Relaxed structures from a DFT study of the etch step (*N)SiF3 + HF(g) + NH3(g) → *NH + NH3(g) + SiF4(g) (HF breaking the last Si-N back bond, with NH3 as the proton's relay; once the site has reacted with 2 HF) on amorphous Si3N4 with 4.3 NH2 and 4.3 NH per nm²

They can include metastable forms, forms that only their symmetry keeps from distorting, and reference structures, such as a clean host or a free molecule. Many lattices were held, and may come from another functional. Learned potentials proposed many of the starting structures, and made any amorphous part.

A slab (4 F, 32 H, 46 N and 31 Si atoms), relaxed in r2SCAN+rVV10 with the first 39 atoms held:
113
Lattice="10.7284 0 0 0.5929 10.8538 0 0 0 25" pbc="T T F"
H 2.188 4.547 6
H 5.754 2.33 6.18
H 10.494 4.261 6.169
H 3.997 7.335 6.398
H 6.981 8.052 6.418
H 3.483 2.948 6.589
H 6.258 10.457 6.727
H 5.228 4.859 6.786
Si 1.007 4.577 6.898
H 1.956 8.568 7.009
H 10.335 1.802 7.179
N 3.734 6.919 7.282
Si 5.192 1.868 7.478
N 3.711 2.662 7.536
N 8.811 6.255 7.483
H 2.967 10.382 7.474
N 5.474 0.144 7.553
H 8.732 0.884 7.606
H 11.187 8.916 7.608
N 0.959 6.191 7.706
Si 7.428 7.49 7.714
N 8.138 0.096 7.828
Si 4.791 5.75 7.882
Si 2.231 7.385 7.867
N 10.335 8.554 8.019
N 1.193 3.546 8.275
Si 10.277 6.88 8.401
N 3.258 10.443 8.433
Si 10.619 2.415 8.501
N 6.178 6.616 8.522
Si 6.697 0.455 8.707
N 6.376 2.136 8.839
Si 2.889 3.427 8.774
Si 9.291 9.658 8.783
Si 8.696 4.95 8.914
N 7.897 8.588 8.904
N 9.094 3.269 8.985
N 3.942 4.813 9.137
N 2.371 7.853 9.543
Si 2.235 0.793 9.612
N 0.524 1.148 9.574
Si 3.459 9.259 9.641
Si 7.523 3.035 9.785
N 9.797 5.95 9.78
N 7.255 4.742 9.871
N 3.089 2.242 10.004
N 4.956 8.638 9.996
Si 6.611 8.936 10.008
Si 6.396 6.196 10.214
N 7.064 10.546 10.349
N 9.627 10.552 10.292
Si 3.929 5.04 10.836
N 3.345 10.559 10.821
Si 10.498 0.278 10.917
Si 1.993 7.061 11.1
N 6.887 7.644 11.147
N 4.994 6.239 11.239
N 2.326 5.338 11.302
N 8.012 2.549 11.368
Si 10.048 5.756 11.447
Si 8.4 10.356 11.478
N 4.624 3.707 11.639
Si 4.78 7.924 11.633
N 0.898 9.679 11.639
Si 3.56 2.413 11.664
N 0.392 7.059 11.68
N 10.575 4.156 11.859
H 7.239 2.789 11.991
N 3.047 8.004 12.153
N 10.448 1.365 12.285
Si 9.502 2.837 12.274
N 8.907 8.824 12.251
Si 4.135 10.6 12.342
Si 1.474 4.295 12.443
Si 10.567 8.531 12.361
H 5.062 4.008 12.503
N 8.727 6.046 12.489
N 4.411 1.196 12.559
N 2.136 2.686 12.578
Si 7.864 7.492 12.551
N 5.158 9.266 12.713
H 6.104 9.621 12.847
Si 2.018 9.273 12.89
N 7.411 0.241 12.96
H 7.228 1.224 13.015
H 8.509 5.275 13.123
Si 1.178 1.407 13.287
N 2.752 10.747 13.4
N 8.871 3.321 13.811
H 8.517 10.757 13.762
N 0.74 8.642 13.876
N 1.557 5.087 13.972
N 6.956 7.412 13.991
Si 4.819 1.566 14.149
H 2.311 5.756 14.075
F 6.053 2.571 14.182
H 8.142 2.795 14.271
H 6.268 8.095 14.27
H 0.846 7.776 14.397
H 9.598 3.535 14.486
N 0.666 1.921 14.834
H 1.515 4.483 14.784
H 7.36 6.934 14.782
F 5.204 0.295 14.996
F 3.729 2.321 15
H 10.535 1.499 15.165
H 1.335 1.913 15.604
H 3.433 9.947 15.637
H 1.894 9.589 16.008
N 2.78 9.88 16.413
H 2.081 0.411 17.031
H 3.097 9.159 17.05
F 2.002 1.354 17.359

A slab (4 F, 32 H, 46 N and 31 Si atoms), relaxed in r2SCAN+rVV10 with the first 39 atoms held:
113
Lattice="10.7284 0 0 0.5929 10.8538 0 0 0 25" pbc="T T F"
H 2.188 4.547 6
H 5.754 2.33 6.18
H 10.494 4.261 6.169
H 3.997 7.335 6.398
H 6.981 8.052 6.418
H 3.483 2.948 6.589
H 6.258 10.457 6.727
H 5.228 4.859 6.786
Si 1.007 4.577 6.898
H 1.956 8.568 7.009
H 10.335 1.802 7.179
N 3.734 6.919 7.282
Si 5.192 1.868 7.478
N 3.711 2.662 7.536
N 8.811 6.255 7.483
H 2.967 10.382 7.474
N 5.474 0.144 7.553
H 8.732 0.884 7.606
H 11.187 8.916 7.608
N 0.959 6.191 7.706
Si 7.428 7.49 7.714
N 8.138 0.096 7.828
Si 4.791 5.75 7.882
Si 2.231 7.385 7.867
N 10.335 8.554 8.019
N 1.193 3.546 8.275
Si 10.277 6.88 8.401
N 3.258 10.443 8.433
Si 10.619 2.415 8.501
N 6.178 6.616 8.522
Si 6.697 0.455 8.707
N 6.376 2.136 8.839
Si 2.889 3.427 8.774
Si 9.291 9.658 8.783
Si 8.696 4.95 8.914
N 7.897 8.588 8.904
N 9.094 3.269 8.985
N 3.942 4.813 9.137
N 2.371 7.853 9.543
Si 2.247 0.804 9.614
N 0.531 1.151 9.57
Si 3.457 9.266 9.648
Si 7.524 3.031 9.792
N 9.793 5.948 9.774
N 7.256 4.742 9.87
N 3.089 2.25 10.014
N 4.958 8.648 10.015
Si 6.613 8.936 10.006
Si 6.395 6.189 10.215
N 7.058 10.546 10.344
N 9.623 10.566 10.277
Si 3.942 5.02 10.839
N 3.372 10.575 10.826
Si 10.5 0.277 10.899
Si 2.006 7.034 11.095
N 4.997 6.233 11.244
N 6.87 7.65 11.169
N 2.339 5.317 11.309
N 8.021 2.517 11.356
Si 10.046 5.731 11.431
Si 8.401 10.358 11.459
N 4.643 3.695 11.612
Si 4.786 7.92 11.629
N 0.903 9.655 11.569
Si 3.59 2.404 11.689
N 0.398 7.029 11.654
N 10.568 4.135 11.848
H 7.238 2.602 12.003
N 3.057 7.991 12.149
N 8.933 8.814 12.195
N 10.452 1.341 12.289
Si 9.489 2.812 12.277
Si 10.582 8.511 12.304
H 5.169 3.929 12.445
Si 1.462 4.278 12.43
Si 4.127 10.663 12.368
N 8.697 6.01 12.452
Si 7.909 7.497 12.531
N 2.135 2.681 12.581
N 4.394 1.229 12.669
Si 2.004 9.261 12.832
N 5.14 9.281 12.755
H 6.097 9.644 12.818
N 7.365 0.173 12.942
H 6.952 1.082 13.043
H 8.566 5.27 13.146
Si 1.186 1.388 13.269
N 2.706 10.712 13.371
F 6.159 2.693 13.697
H 8.512 10.78 13.749
N 8.891 3.279 13.829
N 0.74 8.61 13.824
N 1.493 5.094 13.964
N 7.115 7.575 14.07
H 8.039 2.862 14.179
H 2.435 5.388 14.205
Si 4.834 1.81 14.287
H 0.864 7.709 14.282
H 4.761 9.061 14.265
H 9.606 3.284 14.548
H 7.262 8.451 14.558
H 1.171 4.492 14.717
H 7.366 6.812 14.688
N 0.718 1.911 14.848
F 4.223 3.218 14.807
F 5.891 0.904 15.14
F 3.622 1.029 15.186
H 10.74 1.33 15.286
N 4.425 9.161 15.335
H 1.521 1.962 15.468
H 3.528 8.699 15.464
H 4.306 10.183 15.481
H 5.114 8.768 15.967

A slab (4 F, 32 H, 46 N and 31 Si atoms), relaxed in r2SCAN+rVV10 with the first 39 atoms held:
113
Lattice="10.7284 0 0 0.5929 10.8538 0 0 0 25" pbc="T T F"
H 2.188 4.547 6
H 5.754 2.33 6.18
H 10.494 4.261 6.169
H 3.997 7.335 6.398
H 6.981 8.052 6.418
H 3.483 2.948 6.589
H 6.258 10.457 6.727
H 5.228 4.859 6.786
Si 1.007 4.577 6.898
H 1.956 8.568 7.009
H 10.335 1.802 7.179
N 3.734 6.919 7.282
Si 5.192 1.868 7.478
N 3.711 2.662 7.536
N 8.811 6.255 7.483
H 2.967 10.382 7.474
N 5.474 0.144 7.553
H 8.732 0.884 7.606
H 11.187 8.916 7.608
N 0.959 6.191 7.706
Si 7.428 7.49 7.714
N 8.138 0.096 7.828
Si 4.791 5.75 7.882
Si 2.231 7.385 7.867
N 10.335 8.554 8.019
N 1.193 3.546 8.275
Si 10.277 6.88 8.401
N 3.258 10.443 8.433
Si 10.619 2.415 8.501
N 6.178 6.616 8.522
Si 6.697 0.455 8.707
N 6.376 2.136 8.839
Si 2.889 3.427 8.774
Si 9.291 9.658 8.783
Si 8.696 4.95 8.914
N 7.897 8.588 8.904
N 9.094 3.269 8.985
N 3.942 4.813 9.137
N 2.371 7.853 9.543
Si 2.249 0.795 9.634
N 0.524 1.146 9.584
Si 3.461 9.272 9.648
Si 7.522 3.04 9.785
N 9.804 5.939 9.777
N 7.249 4.741 9.858
N 3.095 2.242 10.011
N 4.952 8.623 10.001
Si 6.609 8.906 10.008
Si 6.392 6.187 10.207
N 9.618 10.541 10.302
N 7.048 10.52 10.363
Si 3.923 5.05 10.833
N 3.379 10.564 10.847
Si 10.495 0.282 10.921
Si 1.966 7.063 11.09
N 6.974 7.595 11.09
N 2.315 5.349 11.29
N 4.993 6.258 11.252
N 8.017 2.595 11.372
Si 10.06 5.735 11.438
Si 8.39 10.332 11.469
N 4.628 3.722 11.584
Si 4.685 7.93 11.619
N 0.874 9.675 11.637
Si 3.622 2.396 11.686
N 11.093 7.066 11.667
N 10.589 4.143 11.863
H 7.248 2.828 12.003
N 3.001 8.003 12.157
N 10.436 1.361 12.308
Si 9.497 2.847 12.286
N 8.877 8.834 12.33
H 5.111 3.954 12.442
Si 1.493 4.288 12.432
Si 10.553 8.527 12.374
Si 4.163 10.639 12.419
N 8.742 6.007 12.493
Si 7.877 7.442 12.511
N 4.458 1.217 12.647
N 2.158 2.687 12.568
H 6.854 1.157 12.703
N 5.14 9.218 12.719
H 6.098 9.541 12.814
N 7.422 0.348 12.916
Si 1.995 9.293 12.894
H 8.597 5.254 13.171
Si 1.203 1.414 13.269
H 8.264 0.68 13.387
N 2.719 10.754 13.391
F 5.801 3.016 13.777
N 8.843 3.271 13.831
N 1.557 5.111 13.949
N 0.721 8.648 13.876
N 6.976 7.361 14.014
H 6.012 7.685 13.995
H 2.359 5.72 14.063
H 7.952 2.918 14.16
Si 4.971 1.653 14.324
H 7.001 6.435 14.427
H 0.849 7.797 14.415
H 7.745 10.269 14.42
H 9.519 3.305 14.585
N 0.743 1.975 14.838
H 1.461 4.522 14.767
F 4.508 0.146 14.897
H 7.453 8.71 15.026
F 3.863 2.478 15.142
H 0.075 1.382 15.319
F 6.31 1.453 15.287
N 7.529 9.728 15.304
H 1.559 2.077 15.437
H 6.621 10.099 15.606
H 8.241 9.905 16.004

A slab (4 F, 32 H, 46 N and 31 Si atoms), relaxed in r2SCAN+rVV10 with the first 39 atoms held:
113
Lattice="10.7284 0 0 0.5929 10.8538 0 0 0 25" pbc="T T F"
H 2.188 4.547 6
H 5.754 2.33 6.18
H 10.494 4.261 6.169
H 3.997 7.335 6.398
H 6.981 8.052 6.418
H 3.483 2.948 6.589
H 6.258 10.457 6.727
H 5.228 4.859 6.786
Si 1.007 4.577 6.898
H 1.956 8.568 7.009
H 10.335 1.802 7.179
N 3.734 6.919 7.282
Si 5.192 1.868 7.478
N 3.711 2.662 7.536
N 8.811 6.255 7.483
H 2.967 10.382 7.474
N 5.474 0.144 7.553
H 8.732 0.884 7.606
H 11.187 8.916 7.608
N 0.959 6.191 7.706
Si 7.428 7.49 7.714
N 8.138 0.096 7.828
Si 4.791 5.75 7.882
Si 2.231 7.385 7.867
N 10.335 8.554 8.019
N 1.193 3.546 8.275
Si 10.277 6.88 8.401
N 3.258 10.443 8.433
Si 10.619 2.415 8.501
N 6.178 6.616 8.522
Si 6.697 0.455 8.707
N 6.376 2.136 8.839
Si 2.889 3.427 8.774
Si 9.291 9.658 8.783
Si 8.696 4.95 8.914
N 7.897 8.588 8.904
N 9.094 3.269 8.985
N 3.942 4.813 9.137
N 2.371 7.853 9.543
Si 2.22 0.786 9.614
N 0.507 1.136 9.568
Si 3.452 9.252 9.631
Si 7.529 3.037 9.79
N 9.805 5.944 9.783
N 7.255 4.741 9.869
N 3.047 2.251 10.003
N 4.957 8.647 10.01
Si 6.616 8.923 10.017
Si 6.405 6.198 10.216
N 9.622 10.542 10.31
N 7.063 10.544 10.369
Si 3.941 5.046 10.837
N 3.273 10.512 10.813
Si 10.505 0.267 10.924
Si 1.99 7.067 11.108
N 6.934 7.629 11.131
N 5.003 6.252 11.242
N 2.336 5.346 11.303
N 8.029 2.553 11.376
Si 10.065 5.744 11.453
Si 8.405 10.34 11.505
Si 3.596 2.412 11.646
N 4.651 3.714 11.613
Si 4.753 7.925 11.639
H 5.309 0.946 11.674
N 0.392 7.059 11.703
N 0.893 9.678 11.667
N 10.614 4.147 11.88
H 7.27 2.816 12.007
N 3.04 8.006 12.167
N 4.506 1.131 12.286
N 10.483 1.366 12.292
Si 9.525 2.834 12.286
N 8.908 8.826 12.3
Si 4.146 10.599 12.294
Si 10.574 8.529 12.402
H 5.057 3.962 12.51
Si 1.519 4.3 12.465
N 8.732 6.019 12.485
N 2.212 2.69 12.635
Si 7.873 7.47 12.562
N 5.157 9.254 12.72
H 6.11 9.599 12.828
Si 2.032 9.296 12.912
N 7.349 0.236 12.983
H 7.053 1.196 13.025
H 8.566 5.268 13.158
Si 1.222 1.413 13.278
N 2.808 10.777 13.399
N 8.875 3.294 13.82
H 8.543 10.846 13.761
N 0.754 8.687 13.899
N 1.623 5.106 13.98
H 2.26 5.891 14.023
N 7.006 7.421 14.026
H 8.068 2.828 14.213
H 6.177 7.963 14.214
F 5.895 2.836 14.307
H 9.577 3.425 14.54
H 0.842 7.906 14.536
H 5.532 0.501 14.599
H 7.048 6.591 14.599
N 0.718 1.931 14.837
H 1.702 4.542 14.815
H 3.938 0.62 14.91
N 4.863 0.826 15.3
H 10.728 1.368 15.277
H 1.468 2.096 15.498
Si 5.104 2.767 15.718
F 3.5 2.784 15.854
F 5.256 4.355 15.983
H 4.976 0.255 16.135
F 5.971 2.287 16.971

A slab (4 F, 32 H, 46 N and 31 Si atoms), relaxed in r2SCAN+rVV10 with the first 39 atoms held:
113
Lattice="10.7284 0 0 0.5929 10.8538 0 0 0 25" pbc="T T F"
H 2.188 4.547 6
H 5.754 2.33 6.18
H 10.494 4.261 6.169
H 3.997 7.335 6.398
H 6.981 8.052 6.418
H 3.483 2.948 6.589
H 6.258 10.457 6.727
H 5.228 4.859 6.786
Si 1.007 4.577 6.898
H 1.956 8.568 7.009
H 10.335 1.802 7.179
N 3.734 6.919 7.282
Si 5.192 1.868 7.478
N 3.711 2.662 7.536
N 8.811 6.255 7.483
H 2.967 10.382 7.474
N 5.474 0.144 7.553
H 8.732 0.884 7.606
H 11.187 8.916 7.608
N 0.959 6.191 7.706
Si 7.428 7.49 7.714
N 8.138 0.096 7.828
Si 4.791 5.75 7.882
Si 2.231 7.385 7.867
N 10.335 8.554 8.019
N 1.193 3.546 8.275
Si 10.277 6.88 8.401
N 3.258 10.443 8.433
Si 10.619 2.415 8.501
N 6.178 6.616 8.522
Si 6.697 0.455 8.707
N 6.376 2.136 8.839
Si 2.889 3.427 8.774
Si 9.291 9.658 8.783
Si 8.696 4.95 8.914
N 7.897 8.588 8.904
N 9.094 3.269 8.985
N 3.942 4.813 9.137
N 2.371 7.853 9.543
Si 2.233 0.792 9.616
N 0.521 1.145 9.573
Si 3.461 9.261 9.641
Si 7.523 3.038 9.785
N 9.792 5.948 9.777
N 7.252 4.745 9.864
N 3.081 2.244 10.01
N 4.956 8.631 9.999
Si 6.612 8.933 10.008
Si 6.405 6.199 10.215
N 7.06 10.543 10.341
N 9.626 10.541 10.296
Si 3.939 5.036 10.84
N 3.346 10.557 10.825
Si 10.494 0.281 10.921
Si 1.995 7.057 11.095
N 6.915 7.64 11.142
N 2.336 5.337 11.313
N 5.006 6.239 11.254
N 8.02 2.584 11.368
Si 10.043 5.752 11.441
Si 8.393 10.357 11.481
N 4.625 3.697 11.637
N 0.386 7.059 11.65
Si 4.763 7.928 11.632
Si 3.554 2.408 11.674
N 0.897 9.686 11.656
N 10.576 4.162 11.862
H 7.271 2.852 12.008
N 3.04 8.002 12.154
N 10.444 1.369 12.283
Si 9.501 2.842 12.283
Si 10.573 8.522 12.34
N 8.916 8.845 12.284
Si 1.47 4.295 12.444
Si 4.122 10.597 12.359
H 5.09 3.974 12.493
N 8.723 6.044 12.492
N 4.393 1.194 12.584
N 2.131 2.687 12.593
Si 7.883 7.505 12.554
H 6.924 1.204 12.743
N 5.156 9.26 12.713
H 6.1 9.63 12.83
N 7.314 0.291 12.894
Si 2.014 9.268 12.908
H 8.529 5.276 13.14
Si 1.163 1.399 13.298
N 2.737 10.742 13.411
H 7.895 0.293 13.73
N 8.866 3.317 13.819
N 0.747 8.564 13.868
N 1.526 5.102 13.975
H 2.376 5.63 14.137
N 7.097 7.532 14.087
Si 4.815 1.553 14.179
F 5.97 2.641 14.182
H 6.261 8.087 14.228
H 8.331 2.616 14.327
H 0.914 7.643 14.271
H 9.612 3.597 14.449
H 7 6.636 14.548
N 0.635 1.89 14.847
H 1.366 4.487 14.766
F 5.28 0.296 14.996
F 3.69 2.219 15.071
H 10.468 1.508 15.158
H 10.12 9.056 15.215
H 8.479 8.828 15.262
F 8.626 0.859 15.441
H 1.324 1.828 15.586
H 9.19 10.581 15.624
N 9.257 9.318 15.716
H 9.317 9.006 16.679

A slab (4 F, 32 H, 46 N and 31 Si atoms), relaxed in r2SCAN+rVV10 with the first 39 atoms held:
113
Lattice="10.7284 0 0 0.5929 10.8538 0 0 0 25" pbc="T T F"
H 2.188 4.547 6
H 5.754 2.33 6.18
H 10.494 4.261 6.169
H 3.997 7.335 6.398
H 6.981 8.052 6.418
H 3.483 2.948 6.589
H 6.258 10.457 6.727
H 5.228 4.859 6.786
Si 1.007 4.577 6.898
H 1.956 8.568 7.009
H 10.335 1.802 7.179
N 3.734 6.919 7.282
Si 5.192 1.868 7.478
N 3.711 2.662 7.536
N 8.811 6.255 7.483
H 2.967 10.382 7.474
N 5.474 0.144 7.553
H 8.732 0.884 7.606
H 11.187 8.916 7.608
N 0.959 6.191 7.706
Si 7.428 7.49 7.714
N 8.138 0.096 7.828
Si 4.791 5.75 7.882
Si 2.231 7.385 7.867
N 10.335 8.554 8.019
N 1.193 3.546 8.275
Si 10.277 6.88 8.401
N 3.258 10.443 8.433
Si 10.619 2.415 8.501
N 6.178 6.616 8.522
Si 6.697 0.455 8.707
N 6.376 2.136 8.839
Si 2.889 3.427 8.774
Si 9.291 9.658 8.783
Si 8.696 4.95 8.914
N 7.897 8.588 8.904
N 9.094 3.269 8.985
N 3.942 4.813 9.137
N 2.371 7.853 9.543
Si 2.236 0.793 9.612
N 0.525 1.148 9.573
Si 3.46 9.259 9.64
Si 7.523 3.035 9.785
N 9.796 5.95 9.78
N 7.255 4.742 9.872
N 3.088 2.242 10.004
N 4.957 8.638 9.996
Si 6.611 8.936 10.008
Si 6.396 6.196 10.214
N 7.064 10.547 10.349
N 9.626 10.553 10.292
Si 3.929 5.039 10.836
N 3.345 10.558 10.822
Si 10.498 0.279 10.916
Si 1.994 7.06 11.099
N 6.886 7.644 11.149
N 4.995 6.238 11.24
N 2.326 5.337 11.301
N 8.012 2.549 11.368
Si 10.048 5.756 11.447
Si 8.4 10.357 11.478
N 4.624 3.706 11.638
Si 4.781 7.924 11.633
N 0.898 9.679 11.636
Si 3.56 2.412 11.663
N 0.392 7.059 11.679
N 10.575 4.156 11.859
H 7.24 2.785 11.992
N 3.048 8.004 12.151
N 8.908 8.824 12.249
N 10.448 1.365 12.284
Si 9.502 2.836 12.275
Si 4.134 10.601 12.344
Si 1.473 4.294 12.442
Si 10.568 8.531 12.359
H 5.069 4.003 12.499
N 8.728 6.047 12.49
N 4.41 1.196 12.561
N 2.135 2.685 12.577
Si 7.865 7.493 12.552
N 5.157 9.266 12.715
H 6.103 9.622 12.845
Si 2.019 9.273 12.884
N 7.41 0.24 12.959
H 7.218 1.221 13.015
H 8.51 5.275 13.124
Si 1.177 1.404 13.286
N 2.749 10.747 13.398
N 8.874 3.319 13.813
H 8.515 10.758 13.762
N 0.743 8.64 13.874
N 1.555 5.086 13.972
N 6.96 7.418 13.994
Si 4.818 1.571 14.149
H 2.32 5.742 14.074
F 6.05 2.58 14.17
H 8.143 2.793 14.27
H 6.282 8.11 14.273
H 0.851 7.768 14.384
H 9.601 3.528 14.489
N 0.667 1.915 14.835
H 1.512 4.477 14.782
H 7.375 6.955 14.79
F 5.214 0.306 14.999
F 3.729 2.328 14.996
H 10.534 1.494 15.161
H 1.341 1.88 15.601
H 1.933 9.582 15.809
H 3.556 9.728 15.763
N 2.753 9.764 16.385
H 2.098 0.309 16.978
H 2.839 9.02 17.068
F 2.05 1.256 17.302

A slab (29 H, 45 N and 30 Si atoms), relaxed in r2SCAN+rVV10 with the first 39 atoms held:
104
Lattice="10.7284 0 0 0.5929 10.8538 0 0 0 25" pbc="T T F"
H 2.188 4.547 6
H 5.754 2.33 6.18
H 10.494 4.261 6.169
H 3.997 7.335 6.398
H 6.981 8.052 6.418
H 3.483 2.948 6.589
H 6.258 10.457 6.727
H 5.228 4.859 6.786
Si 1.007 4.577 6.898
H 1.956 8.568 7.009
H 10.335 1.802 7.179
N 3.734 6.919 7.282
Si 5.192 1.868 7.478
N 3.711 2.662 7.536
N 8.811 6.255 7.483
H 2.967 10.382 7.474
N 5.474 0.144 7.553
H 8.732 0.884 7.606
H 11.187 8.916 7.608
N 0.959 6.191 7.706
Si 7.428 7.49 7.714
N 8.138 0.096 7.828
Si 4.791 5.75 7.882
Si 2.231 7.385 7.867
N 10.335 8.554 8.019
N 1.193 3.546 8.275
Si 10.277 6.88 8.401
N 3.258 10.443 8.433
Si 10.619 2.415 8.501
N 6.178 6.616 8.522
Si 6.697 0.455 8.707
N 6.376 2.136 8.839
Si 2.889 3.427 8.774
Si 9.291 9.658 8.783
Si 8.696 4.95 8.914
N 7.897 8.588 8.904
N 9.094 3.269 8.985
N 3.942 4.813 9.137
N 2.371 7.853 9.543
Si 2.226 0.785 9.62
N 0.51 1.134 9.565
Si 3.454 9.255 9.634
Si 7.53 3.033 9.787
N 9.804 5.943 9.784
N 7.26 4.74 9.88
N 3.049 2.255 10.006
N 4.958 8.641 10.004
Si 6.614 8.926 10.014
Si 6.404 6.197 10.215
N 9.622 10.533 10.311
N 7.06 10.548 10.361
Si 3.94 5.046 10.836
N 3.297 10.518 10.819
Si 10.508 0.259 10.917
Si 1.991 7.063 11.105
N 6.931 7.632 11.133
N 5.001 6.251 11.239
N 8.057 2.485 11.33
N 2.335 5.338 11.31
Si 10.061 5.741 11.454
Si 8.401 10.347 11.507
H 5.261 0.917 11.575
Si 3.601 2.413 11.65
N 4.653 3.716 11.613
Si 4.75 7.925 11.636
N 0.903 9.667 11.648
N 0.393 7.051 11.698
N 10.594 4.137 11.878
H 7.294 2.518 12
N 3.041 7.998 12.163
N 4.535 1.135 12.275
N 10.501 1.354 12.287
Si 9.526 2.802 12.263
N 8.923 8.83 12.297
Si 4.157 10.607 12.323
Si 10.584 8.526 12.388
H 5.076 3.978 12.496
Si 1.505 4.288 12.457
N 8.745 6.037 12.505
N 2.215 2.687 12.637
Si 7.877 7.485 12.552
N 5.157 9.247 12.717
H 6.108 9.585 12.843
Si 2.038 9.296 12.9
N 7.343 0.248 12.965
H 6.609 0.931 13.083
H 8.469 5.259 13.103
Si 1.231 1.398 13.276
N 2.801 10.771 13.393
N 8.83 3.216 13.799
H 8.225 10.656 13.821
N 0.759 8.682 13.887
N 1.561 5.096 13.978
N 6.955 7.402 13.985
H 2.242 5.839 14.068
H 8.233 2.505 14.208
H 6.196 8.024 14.219
H 9.524 3.48 14.491
H 0.861 7.883 14.502
N 0.722 1.908 14.847
H 1.534 4.522 14.809
H 7.372 6.975 14.798
H 10.668 1.383 15.22
H 1.467 1.885 15.535
